Simulation summary

We ran r²SCAN+rVV10 on C (P6₃/mmc, #194) (graphitic phase, sheared on the (101̄0) plane in the [1̄21̄0] direction, remaining stresses zero) and found that its d(C–C) (most elongated C–C bond, shear strain γ = 0%) is 1.417 Å.